First-principles data

r2SCAN+rVV10 with HSE06 band edges gives a palladium ditelluride (0001) contact on sodium antimonide (0001) (remark: this method failed a lab check: a barrier's change between two metals on one substrate) a barrier height ΦBn of 0.81 eV and a barrier height ΦBp of 0.08 eV.
r2SCAN+rVV10 predicts that the silver (001)/zircon-structured hafnium silicate (100) interface has a film–substrate separation of 2.11 Å.
r2SCAN+rVV10 predicts that lithium bromide (100) with an YMg (100) overlayer has a shortest distance across the interface of 2.88 Å and an interface dipole of 0.27 eV.
r2SCAN+rVV10 gives cadmium tin arsenide (100) grown on copper aluminum ditelluride (001), lattice match 2 (remark: not checked against measurements) a valence band offset of CdSnAs2 with respect to CuAlTe2 of -0.52 eV and a conduction band offset of CdSnAs2 with respect to CuAlTe2 of -2.08 eV.
r2SCAN+rVV10 with HSE06 band edges predicts that silver gallium telluride (110) grown on silver aluminum telluride (110), lattice match 4 (remark: this method missed its lab check) has a valence band offset of AgGaTe2 with respect to AgAlTe2 of 0.24 eV and a conduction band offset of AgGaTe2 with respect to AgAlTe2 of -0.66 eV.
r2SCAN+rVV10 gives Pt3Sn(111) on B-ended ReB2(0001) (rhenium diboride structure) an interfacial cleavage energy of 2.26 J m-2, a work of adhesion (capped at twice the metal surface energy) of 2.26 J m-2, an angle of contact of 71 deg and a film–substrate separation of 1.49 Å.
DFT-r2SCAN gives ScGa3 on 6H-SiC(0001) an areal energy density of the interface of 1.33 J m-2.
DFT-r2SCAN gives V2Ga5/aluminum antimonide (110) an areal energy density of the interface of 1.53 J m-2.
HSE06 + spin-orbit coupling gives the interface of Hg0.375Zn0.3125Mg0.3125S0.4375Se0.3125Te0.25 with Cd0.5625Mg0.4375S0.25Se0.75 (substrate: InP(001)) a conduction band offset of Cd0.5625Mg0.4375S0.25Se0.75 with respect to Hg0.375Zn0.3125Mg0.3125S0.4375Se0.3125Te0.25 of 0.338 eV, a valence band offset of Hg0.375Zn0.3125Mg0.3125S0.4375Se0.3125Te0.25 with respect to Cd0.5625Mg0.4375S0.25Se0.75 of 0.759 eV, a calculated bandgap of Hg0.375Zn0.3125Mg0.3125S0.4375Se0.3125Te0.25 of 1.231 eV and a calculated bandgap of Cd0.5625Mg0.4375S0.25Se0.75 of 2.328 eV.
r2SCAN+rVV10 predicts that strontium (10-10) with a tantalum hemicarbide (0001) overlayer has a work of separation (WoS) of 1.96 J m-2, a shortest distance across the interface of 3.03 Å and a Φ(Ta2C) − Φ(Sr) of 2.39 eV.
r2SCAN with HSE06 band edges predicts that scandium monosilicide/silicon (100), with O segregation (remark: this method failed its lab check) has a barrier height ΦBn of 0.27 eV and a barrier height ΦBp of 0.85 eV.
dielectric-dependent PBE0 gives the gallium nitride/a-Hf0.7Zr0.3O1.45N0.36 interface (remark: a learned potential made the glass) a calculated electronic band gap of the insulating layer of 4.464 eV.
DFT-r2SCAN predicts that dizirconium silicide/gallium arsenide (100) has an areal energy density of the interface of 0.21 J m-2.
r2SCAN with HSE06 band edges predicts that CoSi2 on c-BN(001) (remark: this method failed its lab check) has a barrier height ΦBn of 3.09 eV and a barrier height ΦBp of 2.70 eV.
r2SCAN+rVV10 gives La2Pd2O5 (110) with a ruthenium (0001) overlayer (remark: this method failed a lab check: work of separation) a work of separation (WoS) of 1.89 J m-2.
r2SCAN with HSE06 band edges gives Mg2La/AlGaN2 (000-1) (remark: this method failed its lab check) a barrier height ΦBn of 2.22 eV and a barrier height ΦBp of 1.97 eV.
r2SCAN+rVV10 gives germanium difluoride (101) with a nickel ditelluride (0001) overlayer a shortest distance across the interface of 3.25 Å and an interface dipole of -0.03 eV.
r2SCAN+rVV10 with HSE06 band edges predicts that a ruthenium aluminide (110) contact on ferroelectric orthorhombic hafnium oxide (110) (remark: this method failed a lab check: a barrier's change between two metals on one substrate) has a barrier height ΦBn of 2.60 eV and a barrier height ΦBp of 3.44 eV.
r2SCAN+rVV10 with HSE06 band edges predicts that lithium phosphide (0001) grown on nickel bromide (0001) has a valence band offset of Li3P with respect to NiBr2 of 2.02 eV and a conduction band offset of Li3P with respect to NiBr2 of 0.02 eV.
r2SCAN with HSE06 band edges gives hafnium carbide/gallium nitride (000-1) (remark: this method failed its lab check) a barrier height ΦBn of 2.45 eV and a barrier height ΦBp of 0.70 eV.
DFT-r2SCAN gives Sc in place of Al or Ga at the interface of Al0.25Ga0.75N on GaN(0001) (2.85×10¹⁴ per cm²) an energy to transfer the dopant from the GaN interior to the interface of -0.03 eV, an energy to transfer the dopant from the Al0.25Ga0.75N interior to the interface of 0.03 eV, a partitioning energy (bulk Al0.25Ga0.75N minus bulk GaN) of -0.06 eV and a shift in band alignment of Al0.25Ga0.75N with respect to GaN of 0.00 eV.
r2SCAN+rVV10 gives indium antimonide (110) with a silver indium sulfide (110) overlayer a work of separation (WoS) of 0.57 J m-2, a shortest distance across the interface of 2.54 Å and an interface dipole of 0.54 eV.
r2SCAN+rVV10 predicts that Ni(001) on TiO2-ended BaTiO3(001) (cubic perovskite structure) has a film–substrate separation of 1.68 Å.
r2SCAN with hybrid band edges gives the gallium nitride/a-Ca0.8Ta0.2O1.11N0.12 interface (remark: a learned potential made the glass) a valence band offset (barrier for holes) of 0.511 eV.
r2SCAN+rVV10 gives Ba2BiSbO6 (0001) with an ilmenite-type calcium stannate (01-12) overlayer a work of separation (WoS) of 1.21 J m-2, a shortest distance across the interface of 2.13 Å and an interface dipole of 1.09 eV.
r2SCAN+rVV10 with HSE06 band edges gives the iron (110)/Ti-terminated tetragonal perovskite-structured lead titanate (100) interface a barrier height ΦBn of 0.54 eV.
r2SCAN with HSE06 band edges gives an In3Pd electrode on a-ZrO2 (remark: a learned potential made the glass; doubtful) a barrier height ΦBp of 3.838 eV.
r2SCAN with HSE06 band edges gives ScGa3/β-Ga2O3 (100) (remark: this method failed its lab check) a barrier height ΦBn of 0.15 eV and a barrier height ΦBp of 4.03 eV.
DFT-r2SCAN predicts that Re on GaSb(001) has an areal energy density of the interface of 1.51 J m-2.
r2SCAN+rVV10 with HSE06 band edges gives yttrium oxide (110) grown on potassium auride oxide (110) a valence band offset of Y2O3 with respect to K3AuO of -0.93 eV and a conduction band offset of Y2O3 with respect to K3AuO of 3.34 eV.
DFT-r2SCAN gives nickel disilicide/beryllium telluride (001) an areal energy density of the interface of 0.35 J m-2.
r2SCAN+rVV10 with HSE06 band edges gives bismuth sulfide (100) grown on Cu2HgGeS4 (001) a valence band offset of Bi2S3 with respect to Cu2HgGeS4 of -1.11 eV.